Calculated properties

AM05 gives CaRbCsClI3 (Imm2) (remark: doubtful: it includes the strain energy of another functional's geometry) a mixing energy relative to Cs2CaClI3 and Rb2CaClI3 in the Immm structure of 0.544 meV atom⁻¹.